Relaxed structures from a DFT study of these cases:
- the reaction Mn* + PF3(g) → Mn(PF3)* at a top Mn atom (originally bonded to 5 Cl) on MnCl2(10-14)
- the reaction Mn(PF3)* + 2 Cl* → Mn vacancy + MnCl2(PF3)(g) at a top Mn atom (originally bonded to 5 Cl) on MnCl2(10-14)
- the reaction Mn* + 2 Cl* → Mn vacancy + MnCl2(g) at a top Mn atom (originally bonded to 5 Cl) on MnCl2(10-14)
- the reaction Mn* + 2 Cl* + PF3(g) → Mn vacancy + MnCl2(PF3)(g) at a top Mn atom (originally bonded to 5 Cl) on MnCl2(10-14)
- the etch reaction MnCl2(s) + PF3(g) → MnCl2(PF3)(g) of bulk MnCl2 (R-3m)
- a top Mn atom (originally bonded to 5 Cl) carrying 1 PF3 on MnCl2(10-14)

They can include metastable forms and reference structures, such as a clean host or a free molecule. Learned potentials proposed many of the starting structures, and made any amorphous part.

A slab (48 Cl, 3 F, 24 Mn and 1 P atoms, net moment 120 μB), relaxed in r2SCAN+rVV10 with the first 18 atoms held:
76
Lattice="13.1473 0 0 5.2802 12.0403 0 0 0 27.5" pbc="T T F"
Cl 13.055 0.14 6
Cl 2.979 2.147 6
Cl 6.051 4.154 6
Cl 9.121 6.161 6
Cl 12.193 8.168 6
Cl 15.264 10.174 6
Cl 8.175 0.903 6.336
Cl 11.246 2.909 6.336
Cl 14.317 4.916 6.336
Cl 4.241 6.923 6.336
Cl 7.312 8.93 6.336
Cl 10.383 10.937 6.336
Mn 10.707 0.38 6.488
Mn 13.779 2.386 6.488
Mn 3.703 4.393 6.488
Mn 6.774 6.4 6.488
Mn 9.845 8.407 6.488
Mn 12.916 10.414 6.488
Mn 8.024 1.135 8.835
Mn 11.094 3.141 8.834
Mn 14.167 5.149 8.833
Mn 4.086 7.161 8.835
Mn 7.157 9.164 8.836
Mn 10.229 11.174 8.834
Cl 10.53 0.657 8.926
Cl 5.548 1.576 8.883
Cl 13.597 2.663 8.926
Cl 8.617 3.579 8.883
Cl 3.522 4.673 8.924
Cl 11.69 5.585 8.885
Cl 6.59 6.681 8.925
Cl 14.757 7.594 8.881
Cl 9.66 8.689 8.925
Cl 4.682 9.606 8.898
Cl 12.734 10.692 8.924
Cl 7.749 11.609 8.894
Cl 7.964 1.23 11.397
Mn 5.489 1.666 11.446
Cl 2.989 2.153 11.366
Cl 11.031 3.237 11.399
Mn 8.554 3.672 11.447
Cl 6.055 4.156 11.369
Cl 14.106 5.244 11.397
Mn 11.63 5.678 11.449
Cl 9.124 6.158 11.368
Cl 4.025 7.251 11.397
Mn 14.698 7.688 11.442
Cl 12.19 8.163 11.367
Cl 7.098 9.261 11.408
Cl 15.26 10.17 11.363
Cl 10.172 11.266 11.394
Cl 13.061 0.133 11.451
Mn 4.621 9.699 11.467
Mn 7.689 11.71 11.46
Mn 2.831 2.423 13.805
Mn 5.888 4.425 13.809
Mn 8.949 6.426 13.808
Mn 12.011 8.428 13.807
Mn 15.071 10.43 13.798
Mn 12.886 0.386 13.931
Cl 5.361 1.9 13.947
Cl 8.418 3.9 13.95
Cl 11.48 5.902 13.95
Cl 14.538 7.902 13.944
Cl 4.438 9.869 13.968
Cl 7.622 11.941 13.958
Cl 10.489 0.646 14.274
Cl 13.624 2.697 14.265
Cl 3.545 4.664 14.319
Cl 6.605 6.67 14.309
Cl 9.666 8.67 14.312
Cl 12.728 10.672 14.309
P 13.181 0.285 16.603
F 1.41 0.734 17.177
F 12.256 1.258 17.387
F 5.097 11.037 17.451

A slab (48 Cl, 3 F, 24 Mn and 1 P atoms, net moment 120 μB), relaxed in r2SCAN+rVV10 with the first 18 atoms held:
76
Lattice="13.1473 0 0 5.2802 12.0403 0 0 0 27.5" pbc="T T F"
Cl 13.055 0.14 6
Cl 2.979 2.147 6
Cl 6.051 4.154 6
Cl 9.121 6.161 6
Cl 12.193 8.168 6
Cl 15.264 10.174 6
Cl 8.175 0.903 6.336
Cl 11.246 2.909 6.336
Cl 14.317 4.916 6.336
Cl 4.241 6.923 6.336
Cl 7.312 8.93 6.336
Cl 10.383 10.937 6.336
Mn 10.707 0.38 6.488
Mn 13.779 2.386 6.488
Mn 3.703 4.393 6.488
Mn 6.774 6.4 6.488
Mn 9.845 8.407 6.488
Mn 12.916 10.414 6.488
Mn 8.025 1.136 8.831
Mn 11.094 3.14 8.833
Mn 14.166 5.147 8.831
Mn 4.088 7.16 8.834
Mn 7.156 9.167 8.836
Mn 10.228 11.174 8.832
Cl 10.529 0.655 8.926
Cl 5.548 1.575 8.884
Cl 13.596 2.662 8.927
Cl 8.618 3.58 8.886
Cl 3.522 4.672 8.924
Cl 11.689 5.583 8.885
Cl 6.59 6.681 8.925
Cl 14.757 7.592 8.885
Cl 9.66 8.69 8.925
Cl 4.682 9.604 8.899
Cl 12.733 10.693 8.924
Cl 7.749 11.609 8.897
Cl 13.062 0.129 11.445
Cl 7.968 1.224 11.397
Mn 5.494 1.662 11.449
Cl 2.994 2.146 11.362
Cl 11.034 3.233 11.4
Mn 8.559 3.667 11.45
Cl 6.059 4.152 11.366
Cl 14.106 5.238 11.396
Mn 11.629 5.674 11.45
Cl 9.125 6.152 11.365
Cl 4.027 7.247 11.398
Mn 14.698 7.68 11.448
Cl 12.19 8.158 11.364
Cl 7.098 9.255 11.408
Cl 15.259 10.163 11.359
Cl 10.173 11.262 11.396
Mn 4.622 9.695 11.468
Mn 7.69 11.701 11.464
Mn 2.831 2.424 13.797
Mn 5.887 4.424 13.804
Mn 8.947 6.425 13.805
Mn 12.009 8.426 13.803
Mn 15.066 10.425 13.792
Mn 12.885 0.385 13.921
Cl 5.359 1.898 13.947
Cl 8.416 3.898 13.949
Cl 11.476 5.9 13.949
Cl 14.535 7.897 13.946
Cl 4.433 9.87 13.969
Cl 7.613 11.941 13.96
Cl 10.483 0.644 14.263
Cl 13.625 2.696 14.263
Cl 3.544 4.666 14.311
Cl 6.605 6.668 14.308
Cl 9.665 8.669 14.307
Cl 12.726 10.669 14.309
P 13.094 0.322 16.6
F 1.332 0.646 17.233
F 12.236 1.406 17.309
F 17.982 11.129 17.468

A molecule (2 Cl, 3 F, 1 Mn and 1 P atoms, net moment 5 μB), relaxed in r2SCAN+rVV10:
7
pbc="F F F"
Mn -0.493 -1.653 -0.341
Cl -2.187 -0.654 -1.324
Cl 0.895 -3.14 0.439
P 0.358 0.824 0.24
F -0.711 1.647 1.007
F 0.509 1.696 -1.034
F 1.629 1.281 1.012
